PBEsol predicts that a neutral vacant Cu site in Cu3Sn (space group P63/mmc, No. 194) (24-atom cell, Cu-rich) has an E_f of 0.48 eV.

WC predicts that 3C-germanium carbide has a mean atomic volume of 12.0 Å³ per atom.